First-principles data

We ran r2SCAN+rVV10 on interstitial Fe in cristobalite-like GeSe2 in I-42d (remark: this charge state isn't settled) and found that its d_NN(Fe–Se) at q = +2 is 2.46 Å, its d_NN(Fe–Se) at q = +1 is 2.42 Å, its d_NN(Fe–Se) at q = -1 is 2.33 Å, its d_NN(Fe–Se) at q = -2 is 2.37 Å and its d_NN(Fe–Se) at q = -4 is 2.35 Å.